Computed values

rev-vdW-DF2 run on bilayer of H-WSeTe (Se-W-Te from the bottom) in AbA CaC stacking, site letters run upward through the stack, cations lowercase and anions uppercase (remark: not checked against measurements) finished: electrostatic potential step (vacuum above minus below) = 1307.4 mV, interlayer shear mode of rigid layers = 13.2 cm-1, interlayer breathing mode of rigid layers = 23.7 cm-1
rev-vdW-DF2 run on bilayer of PtSSe (Se-Pt-S from the bottom) on H-MoTe2 in AbA CaB stacking, stacking listed bottom to top, anions in uppercase, layers strained to a common in-plane lattice constant (remark: not checked against measurements) finished: electrostatic potential step (vacuum above minus below) = -810.0 mV, interlayer shear mode of rigid layers = 16.1 cm-1, interlayer breathing mode of rigid layers = 25.5 cm-1